Calculated properties

Calculations on a Pca2_1 HfO2 (011) slab in vacuum (8 cation layers) (polar axis along c, each face with 1 × (2 N substituted for 3 O) per 37 Å² surface cell) with r2SCAN+rVV10 (remark: not checked against measurements) yield a ΔE_vac (P+ surface minus P− surface) of -0.70 eV.
With r2SCAN on r2SCAN+rVV10 geometries, we obtain for a free-standing (001) film of 12 cation layers cut from polar orthorhombic (Pca21) ZrO2 (polar axis c, 1×2 cell, with 1 × (O²⁻ added on the positive face and O²⁻ taken off on the negative face) per 53 Å² cell) (remark: not checked against measurements) a ΔE_vac (P+ surface minus P− surface) of -0.17 eV.